First-principles data

orthorhombic Cr₇Ge (space group Pmma) by DFT-r2SCAN -> largest atomic moment 2.77 μB, magnetisation 0.00 T, size of the spin polarisation at Fermi level 0.00 %
cubic CsMnIrH₆ (space group P2₁3) by DFT-r2SCAN -> net magnetic moment 0.00 μB/atom
La6VN (space group P4/nmm) by DFT-r2SCAN -> density 5.98 g/cm³, cohesive energy 4.39 eV/atom, states at Fermi level 0.88 per eV per atom
rhombohedral MgMnScO₄ (space group R3m) by DFT-r2SCAN (remark: the magnetic order is undecided) -> net magnetic moment 0.00 μB/atom
orthorhombic FeInO₃ (space group Pna2₁) by DFT-r2SCAN -> bulk modulus 133 GPa
monoclinic In₅BiSe (space group Pm) by r2SCAN+rVV10 -> net magnetic moment 0.00 μB/atom
monoclinic Y₂Mg₄C₃Se (space group P2₁/c) by r2SCAN+rVV10 -> net magnetic moment 0.00 μB/atom
orthorhombic MgVCrCuZnSn (space group Cmcm) by DFT-r2SCAN -> density 6.35 g/cm³, energy above competing phases 145 meV/atom, cohesive energy 3.09 eV/atom, states at Fermi level 0.39 per eV per atom